First-principles data

crystal; space group; case; method; remark; result; experiment
Mo3Sn; P6_3/mmc, #194; -; LAK; -; theoretical band gap 0.00 eV; -
KRbVF6; F-43m; -; SCAN; -; theoretical band gap 0.00 eV; -
IrCoCu4Al6; P2/m, #10; -; PBE; -; density of states within about 0.4 eV of the Fermi level 0.351 states/eV per atom; -
Co4HfZrSi4; Cmmm, #65; [010]–[100] shear strain: +5.4%; PBEsol; -; "density of states within about 0.2 eV of the Fermi level 0.523 states/eV per atom; energy relative to the unstrained cell 14.61 meV/atom; shear stress 6.603 GPa"; -
HfZr3N4; C2/m; -; r²SCAN; -; volume 11.9 Å³/atom; -
LiI; Fm-3m, #225; -; PBEsol; -; static permittivity 13.7; static permittivity 16.85
B2NP; R3m, #160; under biaxial strain of +3% in the (0001) plane; GFN1-xTB (tight binding); -; "energy relative to the unstrained cell 22.74 meV/atom; mean in-plane stress, positive in tension 13.29 GPa"; -
CuZnO2; F-43m, #216; -; SevenNet-0 (machine-learned potential); -; bulk modulus 128 GPa; -
CuPt-ordered GaP0.5As0.5; -; fixed Al2PAs cell; MACE-MPA-0 (machine-learned potential); -; "shear modulus (Hill average) 40.55 GPa; Young's modulus (Hill average) 103.8 GPa; elastic constant C11 139.8 GPa; elastic constant C12 52.42 GPa; elastic constant C13 45.04 GPa; elastic constant C33 145.1 GPa"; -
La5YO9; P3m1, #156; under biaxial strain of +0.75% in the (11-20) plane; PBE; -; "lattice constant a 3.918 Å; lattice constant c 18.56 Å; density 6.290 g/cm³; mean distance to the nearest neighbour 2.404 Å; shortest distance from Y to its first shell of neighbours 2.244 Å; longest distance from Y to its first shell of neighbours 2.308 Å"; -
ordered Sn0.3Si0.7; R3m, #160; uniaxially strained by +3% along [11-20]; PBEsol; -; "density of states within about 0.2 eV of the Fermi level 0.063 states/eV per atom; energy relative to the unstrained cell 6.302 meV/atom; uniaxial stress, positive in tension 2.865 GPa"; -
ordered Mg0.5Zn0.5O; P-4m2, #115; at a pressure of 4 GPa; PBEsol; -; "lattice constant a 3.224 Å; lattice constant c 4.421 Å; density 4.397 g/cm³; mean distance to the nearest neighbour 1.951 Å"; -
CdCuS2; P3m1, #156; -; AM05; -; lowest optical phonon at the zone centre (negative if imaginary) 51.98 cm⁻¹; -
SeF4; P2_12_12_1, #19; -; HSE06@PBE; -; theoretical smallest direct gap 5.683 eV; -
CdHgSeTe; Pmm2, #25; under biaxial strain of -3% in the (001) plane; revPBE+D3(BJ); -; volume 31.2 Å³/atom; -
CdI2-type HfSe2; -; under biaxial strain of +3% in the (0001) plane; PBE+D3(BJ); doubtful; hole mass (harmonic mean over directions) 0.427 m_e; -